At the RPBE on r2SCAN geometries level, V migration by the interstitial mechanism in MoSi2 (space group I4/mmm) (remark: not checked against measurements) shows a migration barrier (within the (001) plane) of 0.76 eV and a migration barrier (in all three dimensions) of 1.99 eV.
According to r2SCAN+rVV10, the reaction O-H* + VCl4 → O-VCl3* + HCl (first ligand exchange) on hydroxyl-terminated α-Al2O3(0001), 15.3 bridging OH per nm² (in-plane supercell area 1.37 nm²) (remark: other bonds change too) has a zero-point correction to the activation barrier (from the adsorbed state) of -0.17 eV, a zero-point correction to the transition-state energy (relative to the separated reactants) of -0.16 eV, a zero-point correction to the adsorption energy before reaction of 0.01 eV and a zero-point correction to the reaction energy (from the separated reactants to the separated products) of -0.14 eV.
According to optB88-vdW//rev-vdW-DF2, an atomic Cl adsorbate on the Si termination of TaSi2(10-12) after preadsorption of N(CH3)2 to a surface density of 3.9 per nm² (slab cell with a surface area of 1.53 nm²) (remark: the same calculation in rev-vdW-DF2 missed its lab check on clean surfaces) has an adsorption energy (negative if bound) of -3.44 eV and a change in adsorption energy from the clean surface (positive if weaker) of 0.12 eV.
According to r2SCAN, an O atom (bonded to 3 In and 1 Zn; 3.58 Å from the defect) at interstitial H (charge +1; as a hydroxyl; nearest metals In at 2.4 Å, Zn at 2.5 Å, In at 2.6 Å, In at 2.7 Å and In at 3.0 Å) in In-Ga-Zn oxide (amorphous, 5:1:6 metal atomic ratio) (remark: not checked against measurements; a learned potential made the glass; without the cell's charged background, about 0.2 eV higher per unit of positive charge; with the core hole its sign may differ) has an initial-state O 1s binding-energy shift (relative to its element's mean in the defect-free film) of 0.33 eV and an initial-state O 1s binding-energy shift (relative to the same atom without the defect) of 0.65 eV.